First-principles data

At the DFT-r2SCAN level, TaNbC2 (C2/m) shows a rigidity modulus of 220 GPa and an E-modulus of 538 GPa.

At the DFT-HSE06 level, rhombohedral CaBi2Se4 (R-3m, No. 166) shows a calculated minimum direct energy gap of 1.50 eV and a calculated electronic band gap Eg with SOC included of 0.80 eV.

According to DFT-r2SCAN, tetragonal PaPd12In3 (P4/mmm, No. 123) has a magnetization M of 0.00 Bohr magnetons per atom.

According to Ziman's formula (on r2SCAN's electron-phonon coupling, with PBEsol's spin-orbit correction), NiAs-type scandium monotelluride (P6_3/mmc, No. 194) (spin-orbit: if heavy) has a relative increase in electron-phonon resistivity with temperature at 300 K in r²SCAN (spin-orbit correction included, if any) of 0.359 % per K.

At the a calculation of effective masses (r2SCAN on HSE06's structure, without spin-orbit coupling) level, monoclinic Sr3MoO6 (P2_1/c, No. 14) shows a separation ΔE between the top valence band and the next lower band at the hole band edge of 0.00 eV.

At the HSEsol level, cadmium telluride shows a static dielectric constant κ of 10.0. In experiments on it, the static permittivity is 10.4 (single crystal, 293 K, polished on pitch, infrared reflectivity).

At the DFT-r2SCAN level, Sr4Al2O6(O2) (P1) shows a crystallographic density Dx of 4.09 g/cm³, a signed distance to the hull of all other phases (positive above) of 106 meV per atom and a cohesive energy per atom of 5.52 eV/atom.

At the a calculation of effective masses (r2SCAN on HSE06's structure, without spin-orbit coupling) level, monoclinic GaAlO3 (C2/m, No. 12) shows a separation ΔE between the top valence band and the next lower band at the hole band edge of 0.68 eV.